Compound, Space group, Case, Method, Local magnetic moment on Rh in the transition state [μB], Relaxation volume at the saddle point [Å^3], Closest Rh-Si contact in the saddle-point configuration [Å], Closest Rh-Ta contact in the saddle-point configuration [Å]
TaSi2, P6222, Rh migration by the interstitial mechanism, DFT (r2SCAN), 0, 20.1, 2.17, 2.60